Calculated properties

PBEsol gives a kink in the step along [1-11] on the (110) surface of W (Im-3m) (unreconstructed, from the vicinal (15 10 -3) surface with kinks 10.0 Å apart and terraces 8.8 Å wide, for the W atom with 9 neighbours within 3.28 Å) an outward displacement from the bulk site (normal to the vicinal surface) of -0.15 Å, a mean change in its bond lengths from the bulk of -2.0 % and a centre of its occupied d states (relative to the Fermi level) of -2.28 eV.
HSE06 at r2SCAN's lattice gives the complex formed by a magnesium substitutional on indium and a silicon substitutional on indium in bixbyite indium oxide (charge 0, C1 symmetry, local vibrational mode: the 2nd highest of 6 found about its light atoms, mainly a stretch of O-Si) (remark: its lab check passed, but had no case like this; the structure may be metastable in r2SCAN; further local modes may be missing) a harmonic wavenumber of 773 cm-1.
r2SCAN+rVV10 predicts that a Pca2_1 HfO2 (111) slab in vacuum (5 cation layers) (polar along c, each face carrying 3 HCl per 45 Å² surface cell) (remark: not checked against measurements; sensitive to the arrangement of H; the k-mesh can miss a band edge) has an electron affinity (from the bulk band edge, polarization's positive face) of 1.92 eV.
r2SCAN+rVV10 on rev-vdW-DF2 geometries gives an ordered monolayer of the amine C10H6F17N (R-NH2 → RNH2*, R = 1H,1H,2H,2H-perfluorodecyl) on bare RuAl(110) (3.19 molecules per nm², 2 per cell) (remark: not checked against measurements; r2SCAN+rVV10's magnetism here may be an artefact) a reaction energy per molecule (from the uncoated surface and the gas, negative if favourable) of -2.07 eV and a work function of the uncoated surface of 4.82 eV.
r2SCAN+rVV10 predicts that the band of the skeletal bend at N bonded to two C and Mo (mixed with the skeletal bend at Mo bonded to three N and Si; Mo-N stretch of N bonded to two C and Mo; one mode per cell) at the reacting site after the step Si-H* + Mo(NtBu)2(NMe2)2 → Si-Mo(NtBu)2(NMe2)* + HNMe2 on H-terminated Si(100)-(2×1) (one H per dimer atom) (cell area 1.2 nm²) (remark: the product may have lower forms; less sure, as it couples to atoms that were held) has a share of the named motion in the band of 22 %.
r2SCAN+rVV10 predicts that wurtzite Zn0.67Mg0.33O with Ga on 4.17% of the cation sites and compensating vacancies on 2.08% of the cation sites (stress-free, one quasi-random Zn29Mg16Ga2O48 cell, single domain) (remark: not checked against measurements) has an elastic constant C11 of 199 GPa, an elastic constant C12 of 117 GPa, an elastic constant C13 of 102 GPa, an elastic constant C33 of 179 GPa and an elastic constant C44 of 42 GPa.
PBEsol on HSE06 geometries predicts that the complex formed by a fluorine substitutional on carbon and a vanadium substitutional on silicon in 4H-silicon carbide (#186) (4H polytype, charge 0, spin 1, on the hexagonal site of Si and the quasi-cubic site of C, about Cs symmetry, nucleus: Si with 4 C at 1.87 to 1.90 Å, 3.16 Å from the atom with the most spin, mean of 2 alike) has a net spin on the atom (in its Voronoi cell) of 0.009 electrons.
PBEsol ΔSCF on HSE06 geometries gives an O atom (bonded to 3 Hf at 2.01 to 2.22 Å; 2.3 Å from the defect's centre; 2.3 Å into the amorphous HfO2 from the interface) at an O vacancy with added H (charge -1; 1.5 Å into the amorphous HfO2 from the interface) in a stack of a-HfO2 on a-SiO2 (remark: atoms' shifts narrowly missed their lab check; one small model of the interface) a core-level O 1s binding-energy shift (relative to the mean line inside the amorphous HfO2 without the defect) of 0.34 eV, an initial-state part of the O 1s shift (relative to the mean line inside the amorphous HfO2 without the defect) of 0.32 eV and a final-state (screening) part of the O 1s shift (relative to the mean line inside the amorphous HfO2 without the defect) of 0.02 eV.
PBEsol predicts that the band of the torsion of SH bonded to Zn (mixed with the torsion of SH2 bonded to Zn; one mode per cell) at the reacting site before the step S-H* + MoO2Cl2 → S-MoO2Cl* + HCl on zinc-blende ZnS(110) with 1 ML of H2S (one per surface Zn), one-third dissociated into SH and H (cell area 1.2 nm²) (remark: not checked against measurements; less sure, as it couples to atoms that were held; rough, from few k-points) has an infrared intensity (per cell, summed over both in-plane directions) of 46 km/mol.
PBEsol on r2SCAN geometries predicts that vacancy-mediated aluminum diffusion in rhodium silicide (#62) (at a Si lattice site with a paired Si vacancy, cell axes ordered b < a < c) (remark: not checked against measurements; activation energies built on it missed their lab check) has a migration barrier (along [010]) of 0.91 eV, a upper bound on the migration barrier (in all three dimensions) of 1.91 eV and a top of the highest hop in which the guest moves (above the lowest guest-vacancy pair) of 0.81 eV.
RPBE on r2SCAN geometries predicts that vacancy-mediated magnesium diffusion in tantalum diboride (#191) (replacing tantalum, with a tantalum-site vacancy as its partner) (remark: not checked against measurements; a structure wasn't relaxed in its final electronic state; activation energies built on it missed their lab check) has a migration barrier (within the (001) plane) of 6.22 eV, a upper bound on the migration barrier (in all three dimensions) of 8.18 eV and a top of the highest hop in which the guest moves (above the lowest guest-vacancy pair) of 2.81 eV.
PBEsol gives NbAl3 (I4/mmm) (D022 structure, in shear on (110) along [1-10], other stresses relaxed) (remark: past the first instability in r2SCAN) a true shear stress (at 19% shear strain) of 11.5 GPa, a true shear stress (at 21% shear strain) of 11.2 GPa and a true shear stress (at 24.5% shear strain) of 9.34 GPa.
PBEsol on rescaled r2SCAN geometries predicts that a free-standing 1.14 nm thick (100) film of rhodium (#225) (6 atomic planes, ordered array of 6.9 Cl adatoms per nm² on the upper surface, at 300 K, current flow in the [011] direction) (remark: not checked against measurements; functionals differ widely on its moments) has a ballistic conductance per width of 20.1 G₀/nm, a ballistic conductance per cross-sectional area of 1.38 ×10¹⁵ S/m², a ratio to the bulk's ballistic conductance per area of 0.591, a ratio to the bulk's conductivity (at the same constant relaxation time) of 0.386 and a ratio to the clean film's ballistic conductance (along the same crystal direction) of 0.735.
r2SCAN gives ZrO2 (Pca21) (polar orthorhombic structure, axes b < c < a, in tension along [100], other stresses relaxed) (remark: on a k-mesh that may miss the band edges) a computed band gap (at 0% tensile strain) of 4.39 eV, a computed band gap (at 1% tensile strain) of 4.38 eV, a computed band gap (at 2.5% tensile strain) of 4.36 eV, a computed band gap (at 3.8% tensile strain) of 4.38 eV, a computed band gap (at 4.4% tensile strain) of 4.42 eV and a computed band gap (at 5% tensile strain) of 4.47 eV.
r2SCAN+rVV10 gives Al0.67Sc0.33N with dual cation substitution by Zn (4.17%) and Si (4.17%) in the layered-hexagonal (h-BN-type) phase, layers held planar (zero stress, one Al28Sc16Si2Zn2N48 special quasirandom structure (SQS)) (remark: not checked against measurements) an energy relative to the wurtzite phase of 84.4 meV per formula unit.
HISS gives missing oxygen atom in amorphous Sn-Zn oxide with an Sn-to-Zn atomic ratio of 1:1 (E_F = E_CBM, μ = ½E(O2)) (remark: a learned potential made the glass; not checked against measurements; some of its traps are shallow in r2SCAN, and may ionise in a larger cell) a standard deviation over sites of the formation energy (charge 0) of 0.54 eV.